Simulation summary

Within r2SCAN, SrCo4Sb12 (space group Im-3) is found to have a magnetisation of 0.060 T and a spin polarisation at Fermi level of 98 %.

trigonal Cr3SCl7 (space group P3m1) was studied in r2SCAN+U+rVV10, where its magnetisation equals 0.44 T.

orthorhombic Fr2Cu2VTe4 (space group C222) was studied in r2SCAN+rVV10, where its magnetisation equals 0.040 T and its spin polarisation at Fermi level equals 100 %.

Within r2SCAN+rVV10, monoclinic La6IrSe5 (space group C2/m) is found to have a magnetisation of 0.032 T and a spin polarisation at Fermi level of -36 %.

monoclinic InTiVI6 (space group C2) was studied in r2SCAN+U+rVV10, where its magnetisation equals 0.14 T.

tetragonal CeSnOS2 (space group P4/nmm) was studied in r2SCAN, where its magnetisation equals 0.067 T and its spin polarisation at Fermi level equals 75 %.

Within r2SCAN, orthorhombic Zr6FeZn5 (space group Immm) is found to have a magnetisation of 0.017 T and a spin polarisation at Fermi level of 61 %.

Ca5Zn2Al (space group I4/mcm) was studied in r2SCAN, where its magnetisation equals 0.001 T and its spin polarisation at Fermi level equals -20 %.